formula, system, functional, remark, result
"loss of the cyclic C(CHCH3)CHCHCHCH ligand from adsorbed Mo(cyclo-C(CHCH3)CHCHCHCH) to the Mo(110) surface, leaving Mo*", -, RPBE//rev-vdW-DF2, "the barrier may be far too high, as the path may not begin at the reactant's lowest pose", forward activation barrier from the adsorbed reactant 0.14 eV
CCHC(ads) → CHC(ads) + C(ads) on Ru(10-11), -, r2SCAN+rVV10//rev-vdW-DF2, the same calculation in rev-vdW-DF2 missed its lab check, forward activation barrier from the adsorbed reactant 0.30 eV
the reaction Rh(acac)3* → Rh(CH3C(O)CHC(CH2)O)(acac)2* + H* on Rh(111), acac: acetylacetonate, RPBE//rev-vdW-DF2, "the reactant is unbound in this method, so this means little", forward activation barrier from the adsorbed reactant 0.50 eV
Al(C2H5)Cl2(ads) → AlCl2(ads) + C2H5(ads) on mixed-terminated (Al/Rh) RhAl(110), -, rev-vdW-DF2, this method missed its lab check, forward activation barrier from the adsorbed reactant 0.34 eV; apparent activation energy relative to the gas-phase reactant -1.60 eV
reaction Al(CH3)3* → Al(CH3)2* + CH3* on Al-terminated RuAl(100) precovered with 1.9 tmm per nm², "1.07 nm² cell, tmm: trimethylenemethane", rev-vdW-DF2, this method missed its lab check on clean surfaces' barriers, forward activation barrier from the adsorbed reactant 1.08 eV; apparent activation energy relative to the gas-phase reactant -0.43 eV; ΔETS relative to the clean surface (gas-phase reference for both) 0.11 eV
reaction H2* → 2 H* on Si-terminated HfSi(210) (axes b < c < a), -, optB88-vdW//rev-vdW-DF2, the same calculation in rev-vdW-DF2 missed its lab check, forward activation barrier from the adsorbed reactant 0.62 eV; apparent activation energy relative to the gas-phase reactant 0.25 eV
the reaction SiH2I2* → SiH2I* + I* on Ni-terminated δ-Ni2Si(100) (axes b < a < c), -, rev-vdW-DF2, this method missed its lab check; an adsorbate has partly split; it probably has a faster way to split, forward activation barrier from the adsorbed reactant 0.30 eV
surface reaction Co(CH3N(CH3)CH2CHN(CH3)CH3)_ads → Co_ads + CH3N(CH3)CH2CHN(CH3)CH3_ads on Co(0001), -, rev-vdW-DF2, this method missed its lab check, forward activation barrier from the adsorbed reactant 0.93 eV
formation of Al(N(CH3)2)* and C2H5* from Al(N(CH3)2)(C2H5)* on the Al3Ta(110) surface terminated by aluminum, -, RPBE//rev-vdW-DF2, the saddle has no imaginary mode on a rigid slab, forward activation barrier from the adsorbed reactant 0.85 eV
the reaction CF3C(O)2CHC(CF3)O* → hfac* + O* on Cu(111), hfac: hexafluoroacetylacetonate, optB88-vdW//rev-vdW-DF2, the same calculation in rev-vdW-DF2 missed its lab check, forward activation barrier from the adsorbed reactant 0.34 eV
bond scission of adsorbed NH3 that gives NH2* and H* on iridium (211), -, rev-vdW-DF2, this method missed its lab check, forward activation barrier from the adsorbed reactant 0.92 eV; apparent activation energy relative to the gas-phase reactant -0.54 eV
"BBB_ad → B2_ad + B_ad on RhSi(011) (MnP-type, Si-terminated, axes b < a < c)", -, rev-vdW-DF2, this method missed its lab check, forward activation barrier from the adsorbed reactant 0.92 eV